DFT results

Compound	Space group	Theory	Magnetization M [μB per atom]
potassium sodium copper carbide KNa₂CuC₄	R3̄m	r2SCAN meta-GGA	0.00